First-principles data

scalar-relativistic Hartree-Fock predicts that the Ne–Ir pair (neutral atoms, isolated) (lowest-energy state found, classical scattering from the repulsive branch, as a function of c.m. collision energy) (remark: not checked against measurements) has a momentum-transfer cross section at 100 eV of 3.43 Å², a momentum-transfer cross section at 300 eV of 2.05 Å², a momentum-transfer cross section at 1000 eV of 1.07 Å² and a momentum-transfer cross section at 3000 eV of 0.532 Å².
scalar-relativistic PBE0 predicts that the B–Cs pair (neutral atoms, isolated) (lowest-energy state found, classical scattering from the repulsive branch, as a function of c.m. collision energy) (remark: not checked against measurements) has a momentum-transfer cross section at 100 eV of 3.10 Å² and a momentum-transfer cross section at 300 eV of 1.65 Å².
scalar-relativistic ωB97M-V gives an isolated pair of neutral Ne and Nb atoms (lowest electronic state found, classical scattering by the repulsive part of the potential, by centre-of-mass energy) (remark: not checked against measurements) a momentum-transfer cross section at 100 eV of 3.09 Å², a momentum-transfer cross section at 300 eV of 1.77 Å², a momentum-transfer cross section at 1000 eV of 0.900 Å² and a momentum-transfer cross section at 3000 eV of 0.413 Å².
scalar-relativistic LDA gives the Ne–Sc pair (neutral atoms, isolated) (lowest-energy state found, classical scattering from the repulsive branch, as a function of c.m. collision energy) (remark: not checked against measurements) a momentum-transfer cross section at 100 eV of 2.54 Å², a momentum-transfer cross section at 300 eV of 1.36 Å², a momentum-transfer cross section at 1000 eV of 0.651 Å² and a momentum-transfer cross section at 3000 eV of 0.270 Å².
scalar-relativistic CCSD(T) gives the Mo–Ag pair (neutral atoms, isolated) (lowest-energy state found, classical scattering from the repulsive branch, as a function of c.m. collision energy) (remark: not checked against measurements; less sure, as one determinant describes the pair poorly) a momentum-transfer cross section at 100 eV of 4.87 Å², a momentum-transfer cross section at 300 eV of 3.12 Å², a momentum-transfer cross section at 1000 eV of 1.81 Å² and a momentum-transfer cross section at 3000 eV of 0.983 Å².
scalar-relativistic ωB97M-V predicts that the He–Sc pair (neutral atoms, isolated) (lowest-energy state found, classical scattering from the repulsive branch, as a function of c.m. collision energy) (remark: not checked against measurements) has a momentum-transfer cross section at 100 eV of 1.28 Å², a momentum-transfer cross section at 300 eV of 0.580 Å², a momentum-transfer cross section at 1000 eV of 0.211 Å² and a momentum-transfer cross section at 3000 eV of 0.0647 Å².
scalar-relativistic PBE0 gives the Si–Pd pair (neutral atoms, isolated) (lowest-energy state found, classical scattering from the repulsive branch, as a function of c.m. collision energy) (remark: not checked against measurements) a momentum-transfer cross section at 100 eV of 3.60 Å², a momentum-transfer cross section at 300 eV of 2.27 Å², a momentum-transfer cross section at 1000 eV of 1.15 Å² and a momentum-transfer cross section at 3000 eV of 0.552 Å².
scalar-relativistic Hartree-Fock gives the Mg–Ba pair (neutral atoms, isolated) (lowest-energy state found, classical scattering from the repulsive branch, as a function of c.m. collision energy) (remark: not checked against measurements) a momentum-transfer cross section at 100 eV of 4.47 Å², a momentum-transfer cross section at 300 eV of 2.43 Å², a momentum-transfer cross section at 1000 eV of 1.20 Å² and a momentum-transfer cross section at 3000 eV of 0.560 Å².
scalar-relativistic ωB97M-V gives an isolated pair of neutral Sn and Tl atoms (lowest electronic state found, classical scattering by the repulsive part of the potential, by centre-of-mass energy) (remark: not checked against measurements) a momentum-transfer cross section at 100 eV of 5.88 Å², a momentum-transfer cross section at 300 eV of 3.91 Å², a momentum-transfer cross section at 1000 eV of 2.27 Å² and a momentum-transfer cross section at 3000 eV of 1.27 Å².
scalar-relativistic MP2 predicts that the Si–Hg pair (neutral atoms, isolated) (lowest-energy state found, classical scattering from the repulsive branch, as a function of c.m. collision energy) (remark: not checked against measurements) has a momentum-transfer cross section at 100 eV of 4.12 Å², a momentum-transfer cross section at 300 eV of 2.58 Å² and a momentum-transfer cross section at 1000 eV of 1.35 Å².
scalar-relativistic r²SCAN gives the Sc–Y pair (neutral atoms, isolated) (lowest-energy state found, classical scattering from the repulsive branch, as a function of c.m. collision energy) (remark: not checked against measurements) a momentum-transfer cross section at 100 eV of 4.13 Å², a momentum-transfer cross section at 300 eV of 2.51 Å², a momentum-transfer cross section at 1000 eV of 1.29 Å² and a momentum-transfer cross section at 3000 eV of 0.624 Å².
scalar-relativistic r²SCAN gives the O–Cl pair (neutral atoms, isolated) (lowest-energy state found, classical scattering from the repulsive branch, as a function of c.m. collision energy) (remark: not checked against measurements) a momentum-transfer cross section at 100 eV of 2.01 Å², a momentum-transfer cross section at 300 eV of 1.20 Å², a momentum-transfer cross section at 1000 eV of 0.505 Å² and a momentum-transfer cross section at 3000 eV of 0.200 Å².
scalar-relativistic ωB97M-V predicts that the Cu–Ge pair (neutral atoms, isolated) (lowest-energy state found, classical scattering from the repulsive branch, as a function of c.m. collision energy) (remark: not checked against measurements) has a momentum-transfer cross section at 100 eV of 3.57 Å², a momentum-transfer cross section at 300 eV of 2.30 Å², a momentum-transfer cross section at 1000 eV of 1.25 Å² and a momentum-transfer cross section at 3000 eV of 0.631 Å².
scalar-relativistic CCSD(T) predicts that the Kr–Tl pair (neutral atoms, isolated) (lowest-energy state found, classical scattering from the repulsive branch, as a function of c.m. collision energy) (remark: not checked against measurements) has a momentum-transfer cross section at 100 eV of 5.50 Å², a momentum-transfer cross section at 300 eV of 3.47 Å², a momentum-transfer cross section at 1000 eV of 1.97 Å² and a momentum-transfer cross section at 3000 eV of 1.07 Å².
scalar-relativistic LDA predicts that the Li–K pair (neutral atoms, isolated) (lowest-energy state found, classical scattering from the repulsive branch, as a function of c.m. collision energy) (remark: not checked against measurements) has a momentum-transfer cross section at 100 eV of 1.71 Å², a momentum-transfer cross section at 300 eV of 0.753 Å², a momentum-transfer cross section at 1000 eV of 0.282 Å² and a momentum-transfer cross section at 3000 eV of 0.0917 Å².
scalar-relativistic LDA gives the Nb–La pair (neutral atoms, isolated) (lowest-energy state found, classical scattering from the repulsive branch, as a function of c.m. collision energy) (remark: not checked against measurements) a momentum-transfer cross section at 100 eV of 5.26 Å², a momentum-transfer cross section at 300 eV of 3.45 Å², a momentum-transfer cross section at 1000 eV of 1.92 Å² and a momentum-transfer cross section at 3000 eV of 1.04 Å².